ordered CdS0.4Se0.4Te0.2 (R3m) | HISS | calculated band gap 1.11 eV